DFT results

formula; system; theory; remark; result
methyl-terminated amorphous SiO2 with residual OH (2.8 Si-CH3 and 1.4 OH per nm²), a model of SiOCH; "reaction PhSH → SPh* + H* (by S-H scission, opening one of the surface's Si-O bonds; PhSH = benzenethiol), simulation cell cross-section 1.45 nm²"; r²SCAN+rVV10; "one patch of a glass that a learned potential made; the saddle may be that of another motion; the slab may have a lower form"; "net Bader charge of the reacting Si atom at the TS 3.24 e; net Bader charge of the reacting O atom at the TS -1.53 e; net Bader charge of the reacting S atom at the TS -0.59 e; net Bader charge of the reacting H atom at the TS 0.65 e"
β-Si3N4(0001) slab covered with 6.0 F/nm² and 6.0 NH/nm²; etch step (*N)2(*NH)SiF + HF(g) → (*N)2SiF2···*NH2 (HF adding across the Si-N back bond (to *NH)), supercell cross-section 1.50 nm²; r²SCAN+rVV10; charges from the smooth valence density; "net Bader charge on the Si atom involved in the reaction at the transition state 3.15 e; net Bader charge on the N atom involved in the reaction at the transition state -1.89 e; net Bader charge on the F atom involved in the reaction at the transition state -0.80 e; net Bader charge on the H atom involved in the reaction at the transition state 0.61 e"